Computed values

With HSE06, we obtain for a complex of Ba at the Hf position and interstitial H in monoclinic HfO₂ (minimum-energy configuration at every charge state) (remark: not checked against measurements) a formation energy relative to the unstrained crystal at -1.5% hydrostatic volume strain, charge -3, Fermi energy at the valence band edge of 450 meV, a formation energy relative to the unstrained crystal at +1.5% hydrostatic volume strain, charge -3, Fermi energy at the valence band edge of -415 meV, a change in defect formation energy at +2% biaxial strain in the (001) plane for charge state -3, with the Fermi level at the VBM of -768 meV and a strain-induced shift in formation energy for charge state q = -3 with E_F at the valence band maximum, uniaxial stress along [100], ε = +1% of -198 meV.
Calculations on Pb at the Al position in α-Al₂O₃ (minimum-energy configuration at every charge state) with HSE06 (remark: not checked against measurements) yield a formation energy relative to the unstrained crystal at -1.5% hydrostatic volume strain, charge -1, Fermi energy at the valence band edge of 468 meV, a formation energy relative to the unstrained crystal at +1.5% hydrostatic volume strain, charge -1, Fermi energy at the valence band edge of -459 meV, a change in defect formation energy at -2% biaxial strain in the (001) plane for charge state -1, with the Fermi level at the VBM of 1205 meV, a change in defect formation energy at +2% biaxial strain in the (001) plane for charge state -1, with the Fermi level at the VBM of -1348 meV, a strain-induced shift in formation energy for charge state q = -1 with E_F at the valence band maximum, uniaxial stress along [100], ε = -1% of 203 meV and a strain-induced shift in formation energy for charge state q = -1 with E_F at the valence band maximum, uniaxial stress along [100], ε = +1% of -244 meV.
Calculations on a complex of Ga at the Hf position and Ta at the Hf position in Hf1 O4 Zr1 (space group Pc) (alloy with ordered site occupancies, energetically preferred defect structure taken separately for each charge) with HSE06 (remark: the supercell may bias an open shell's anisotropy; not checked against measurements) yield a formation energy relative to the unstrained crystal at -1.5% hydrostatic volume strain, charge -1, Fermi energy at the valence band edge of -39 meV, a formation energy relative to the unstrained crystal at +1.5% hydrostatic volume strain, charge -1, Fermi energy at the valence band edge of 29 meV, a change in defect formation energy at -2% biaxial strain in the (001) plane for charge state -1, with the Fermi level at the VBM of -150 meV, a strain-induced shift in formation energy for charge state q = -1 with E_F at the valence band maximum, uniaxial stress along [100], ε = -1% of -18 meV and a strain-induced shift in formation energy for charge state q = -1 with E_F at the valence band maximum, uniaxial stress along [100], ε = +1% of 1 meV.
With HSE06, we obtain for Cl on C's site next to P on Si's site in 4H-SiC (space group P63mc) (in its lowest form at each charge) (remark: not checked against measurements) a formation energy relative to the unstrained crystal at -1.5% hydrostatic volume strain, charge +1, Fermi energy at the valence band edge of 247 meV, a formation energy relative to the unstrained crystal at +1.5% hydrostatic volume strain, charge +1, Fermi energy at the valence band edge of -245 meV, a change in defect formation energy at -2% biaxial strain in the (001) plane for charge state +1, with the Fermi level at the VBM of 500 meV, a change in defect formation energy at -1% strain under uniaxial stress along [100] for charge state +1, most favorable orientation, Fermi level at the VBM of 137 meV and a change in defect formation energy at +1% strain under uniaxial stress along [100] for charge state +1, most favorable orientation, Fermi level at the VBM of -68 meV.
With HSE06, we obtain for Ni at the In position in zinc-blende InP (minimum-energy configuration at every charge state) a formation energy relative to the unstrained crystal at -1.5% hydrostatic volume strain, charge -1, Fermi energy at the valence band edge of -105 meV, a formation energy relative to the unstrained crystal at +1.5% hydrostatic volume strain, charge -1, Fermi energy at the valence band edge of 97 meV, a ΔE_f at -2% biaxial strain in the (001) plane, lowest-energy defect orientation, q = -1, E_F = E_VBM of -230 meV, a ΔE_f at +2% biaxial strain in the (001) plane, lowest-energy defect orientation, q = -1, E_F = E_VBM of -43 meV, a change in defect formation energy at -1% strain under uniaxial stress along [110] for charge state -1, most favorable orientation, Fermi level at the VBM of -95 meV and a change in defect formation energy at +1% strain under uniaxial stress along [110] for charge state -1, most favorable orientation, Fermi level at the VBM of -27 meV.
Calculations on Au at the Si position in zinc-blende SiGe (space group F4̄3m) (alloy with ordered site occupancies, energetically preferred defect structure taken separately for each charge) with HSE06 (remark: the spin is unsure; not checked against measurements) yield a formation energy relative to the unstrained crystal at -1.5% hydrostatic volume strain, charge -1, Fermi energy at the valence band edge of 40 meV, a formation energy relative to the unstrained crystal at +1.5% hydrostatic volume strain, charge -1, Fermi energy at the valence band edge of -41 meV, a ΔE_f at -2% biaxial strain in the (001) plane, lowest-energy defect orientation, q = -1, E_F = E_VBM of -208 meV, a ΔE_f at +2% biaxial strain in the (001) plane, lowest-energy defect orientation, q = -1, E_F = E_VBM of -539 meV, a change in defect formation energy at -1% strain under uniaxial stress along [110] for charge state -1, most favorable orientation, Fermi level at the VBM of -108 meV and a change in defect formation energy at +1% strain under uniaxial stress along [110] for charge state -1, most favorable orientation, Fermi level at the VBM of -130 meV.
Calculations on a complex of Mg at the Al position and interstitial H in rhombohedral perovskite LaAlO₃ (minimum-energy configuration at every charge state) with HSE06 (remark: rough, as the host's stress is far from linear; the supercell may bias an open shell's anisotropy; not checked against measurements) yield a formation energy relative to the unstrained crystal at -1.5% hydrostatic volume strain, charge +1, Fermi energy at the valence band edge of 209 meV, a formation energy relative to the unstrained crystal at +1.5% hydrostatic volume strain, charge +1, Fermi energy at the valence band edge of -209 meV, a change in defect formation energy at +2% biaxial strain in the (001) plane for charge state +1, with the Fermi level at the VBM of -517 meV, a change in defect formation energy at -1% strain under uniaxial stress along [100] for charge state +1, most favorable orientation, Fermi level at the VBM of 128 meV and a change in defect formation energy at +1% strain under uniaxial stress along [100] for charge state +1, most favorable orientation, Fermi level at the VBM of -32 meV.
Calculations on a complex of C at the O position and Fe at the Ga position in beta-Ga₂O₃ (minimum-energy configuration at every charge state) with HSE06 (remark: the pair may not be bound; the supercell may bias an open shell's anisotropy; not checked against measurements) yield a hydrostatic strain-induced shift in formation energy for charge state q = 0 at ΔV/V = -1.5% of 118 meV, a hydrostatic strain-induced shift in formation energy for charge state q = 0 at ΔV/V = +1.5% of -116 meV, a formation energy at -2% (001) biaxial strain relative to the unstrained crystal, q = 0 of 550 meV, a formation energy at +2% (001) biaxial strain relative to the unstrained crystal, q = 0 of -525 meV, a change in defect formation energy at -1% strain under uniaxial stress along [100], charge state 0 of 119 meV and a change in defect formation energy at +1% strain under uniaxial stress along [100], charge state 0 of -114 meV.
Calculations on a complex of B at the Ga position and Be at the Ga position in wurtzite GaN (space group P6₃mc) (minimum-energy configuration at every charge state) with HSE06 (remark: the pair may not be bound; not checked against measurements) yield a formation energy relative to the unstrained crystal at -1.5% hydrostatic volume strain, charge -1, Fermi energy at the valence band edge of -382 meV, a formation energy relative to the unstrained crystal at +1.5% hydrostatic volume strain, charge -1, Fermi energy at the valence band edge of 362 meV, a change in defect formation energy at -2% biaxial strain in the (001) plane for charge state -1, with the Fermi level at the VBM of -912 meV, a change in defect formation energy at +2% biaxial strain in the (001) plane for charge state -1, with the Fermi level at the VBM of 657 meV, a change in defect formation energy at -1% strain under uniaxial stress along [100] for charge state -1, most favorable orientation, Fermi level at the VBM of -188 meV and a change in defect formation energy at +1% strain under uniaxial stress along [100] for charge state -1, most favorable orientation, Fermi level at the VBM of 100 meV.
With HSE06, we obtain for a complex of substitutional Al and substitutional S in diamond-cubic Ge (minimum-energy configuration at every charge state) a hydrostatic strain-induced shift in formation energy for charge state q = 0 at ΔV/V = -1.5% of 29 meV, a hydrostatic strain-induced shift in formation energy for charge state q = 0 at ΔV/V = +1.5% of -33 meV, a ΔE_f at -2% biaxial strain in the (001) plane, lowest-energy defect orientation, q = 0 of -1 meV, a ΔE_f at +2% biaxial strain in the (001) plane, lowest-energy defect orientation, q = 0 of -86 meV, a formation enthalpy change of the defect in charge state 0 with uniaxial loading along [110] to -1% strain, preferred orientation of -15 meV and a formation enthalpy change of the defect in charge state 0 with uniaxial loading along [110] to +1% strain, preferred orientation of -46 meV.
With HSE06, we obtain for a complex of Sc at the Al position and a missing Al atom in 2H-AlN (minimum-energy configuration at every charge state) (remark: not checked against measurements) a formation energy relative to the unstrained crystal at -1.5% hydrostatic volume strain, charge -3, Fermi energy at the valence band edge of 233 meV, a formation energy relative to the unstrained crystal at +1.5% hydrostatic volume strain, charge -3, Fermi energy at the valence band edge of -247 meV, a change in defect formation energy at -2% biaxial strain in the (001) plane for charge state -3, with the Fermi level at the VBM of 1394 meV, a change in defect formation energy at +2% biaxial strain in the (001) plane for charge state -3, with the Fermi level at the VBM of -1534 meV, a change in defect formation energy at -1% strain under uniaxial stress along [100] for charge state -3, most favorable orientation, Fermi level at the VBM of 258 meV and a change in defect formation energy at +1% strain under uniaxial stress along [100] for charge state -3, most favorable orientation, Fermi level at the VBM of -296 meV.
With HSE06, we obtain for a complex of N at the O position and interstitial Na in α-quartz SiO₂ (minimum-energy configuration at every charge state) (remark: the supercell may bias an open shell's anisotropy; not checked against measurements) a formation energy relative to the unstrained crystal at -1.5% hydrostatic volume strain, charge +1, Fermi energy at the valence band edge of 54 meV, a formation energy relative to the unstrained crystal at +1.5% hydrostatic volume strain, charge +1, Fermi energy at the valence band edge of -45 meV, a change in defect formation energy at -2% biaxial strain in the (001) plane for charge state +1, with the Fermi level at the VBM of 182 meV, a change in defect formation energy at +2% biaxial strain in the (001) plane for charge state +1, with the Fermi level at the VBM of -125 meV, a change in defect formation energy at -1% strain under uniaxial stress along [100] for charge state +1, most favorable orientation, Fermi level at the VBM of 8 meV and a change in defect formation energy at +1% strain under uniaxial stress along [100] for charge state +1, most favorable orientation, Fermi level at the VBM of -52 meV.